DFT results

Formula; Symmetry; System; Method; Remark; Calculated direct gap Eg,dir [eV]
ordered MoSe0.5Te1.5; P-6m2, no. 187; (0001) biaxial strain, ε = -3%; DFT-LDA; doubtful: the gap is so narrow that the bands may be crossed or inverted; 0.580